Simulation summary

formula & symmetry & method & result \\
\hline
intermetallic MgZr4Ag & P4/mmm, #123 & SevenNet-l3i5 (machine-learned potential) & G_Hill 23.04 GPa; modulus of elasticity (Hill average) 62.79 GPa; c11 86.56 GPa; c12 64.15 GPa; c13 72.64 GPa; c33 104.3 GPa \\
Cu2CdSnSeSTe2 & Cm, #8 & PET-OMat-S (machine-learned potential) & G_Hill 19.16 GPa; modulus of elasticity (Hill average) 50.90 GPa; ω_max(Γ) of the simulation cell 271.7 cm^-1; E_mix (ref. Cu2CdSnSe2Te2 and Cu2CdSnS2Te2, both Fmm2) -1.585 meV per atom; Poisson's ratio (Hill) 0.328; aggregate compressional wave velocity VP 3.675 km s⁻¹ \\